Task: estimate the PBE result for ZrPd₂Zn [Fm3̄m].
Answer: mass density 9.19 g/cm3, energy above the convex hull of competing phases 1 meV per atom, crystal binding energy relative to isolated atoms 4.33 eV/atom and D(EF) 0.64 per eV per atom

Q: What does r2SCAN give for NaYSe₂ [C2/m]?
A: The mass density is 4.46 g/cm3 and the crystal binding energy relative to isolated atoms is 4.51 eV/atom.

Q: What does PBE give for VPt [P4/mmm]?
A: The mass density is 14.31 g/cm3, the energy above the convex hull of competing phases is -55 meV per atom, the crystal binding energy relative to isolated atoms is 6.02 eV/atom and the D(EF) is 0.66 per eV per atom.

Task: estimate the r2SCAN result for Na2Ca2ThO5 [C2/m].
Answer: mass density 5.03 g/cm3, energy above the convex hull of competing phases 24 meV per atom and crystal binding energy relative to isolated atoms 5.61 eV/atom